Simulation summary

We ran WC on the (110) surface of MgLaYAg in P4mm (10.6 Å film) and found that its near-Fermi-level density of states (DOS, window half-width ≈ 0.2 eV) is 1.177 states/eV per atom.

We ran hybrid DFT (HSE06) on orthorhombic PtSO<sub>4</sub> (platinum(II) sulfate) in Cmcm and found that its calculated band-gap energy is 1.61 eV.